Computed values

a fit to the RPA's screening (on r2SCAN's bands) run on melilite-type Sr2ZnSi2O7 finished: inverse range of the screening = 1.40 Å⁻¹
a fit to the RPA's screening (on r2SCAN's bands) run on CaHgO2 in R-3m finished: inverse range of the screening = 1.33 Å⁻¹
a fit to the RPA's screening (on r2SCAN's bands) run on SbSiTe3 in R-3 finished: inverse range of the screening = 1.15 Å⁻¹
a fit to the RPA's screening (on r2SCAN's bands) run on RbMoSbO6 in Ima2 finished: inverse range of the screening = 1.31 Å⁻¹
a fit to the RPA's screening (on r2SCAN's bands) run on ZnBeS2 in R3m finished: inverse range of the screening = 1.31 Å⁻¹
a fit to the RPA's screening (on r2SCAN's bands) run on PtSi3P2 in P1 finished: inverse range of the screening = 1.32 Å⁻¹
a fit to the RPA's screening (on r2SCAN's bands) run on cubic CdTe finished: inverse range of the screening = 1.12 Å⁻¹
a fit to the RPA's screening (on r2SCAN's bands) run on LiCaAs in Pnma finished: inverse range of the screening = 1.19 Å⁻¹
a fit to the RPA's screening (on r2SCAN's bands) run on Li2ZnSnS4 in Pc finished: inverse range of the screening = 1.21 Å⁻¹
a fit to the RPA's screening (on r2SCAN's bands) run on Ca2UO5 in C2/c finished: inverse range of the screening = 1.37 Å⁻¹
a fit to the RPA's screening (on r2SCAN's bands) run on AlGeTe3 in R-3 finished: inverse range of the screening = 1.17 Å⁻¹
a fit to the RPA's screening (on r2SCAN's bands) run on BeGaAlTe4 in I-4 finished: inverse range of the screening = 1.16 Å⁻¹
a fit to the RPA's screening (on r2SCAN's bands) run on SrAg2SnS4 in I222 finished: inverse range of the screening = 1.26 Å⁻¹
a fit to the RPA's screening (on r2SCAN's bands) run on In2TeS4 in I4/m finished: inverse range of the screening = 1.22 Å⁻¹
a fit to the RPA's screening (on r2SCAN's bands) run on MgHgZn2Se4 in I-42m finished: inverse range of the screening = 1.18 Å⁻¹
a fit to the RPA's screening (on r2SCAN's bands) run on Li4ZnTeO6 in C2 finished: inverse range of the screening = 1.45 Å⁻¹
a fit to the RPA's screening (on r2SCAN's bands) run on defect chalcopyrite ZnGa2Se4 finished: inverse range of the screening = 1.22 Å⁻¹
a fit to the RPA's screening (on r2SCAN's bands) run on ordered ZnSnSb1.5P0.5 in C2 finished: inverse range of the screening = 1.15 Å⁻¹
a fit to the RPA's screening (on r2SCAN's bands) run on BaDyCuTe3 in Cmcm finished: inverse range of the screening = 1.20 Å⁻¹
a fit to the RPA's screening (on r2SCAN's bands) run on ordered PbZr0.4Ti0.6O3 in Pmm2 finished: inverse range of the screening = 1.37 Å⁻¹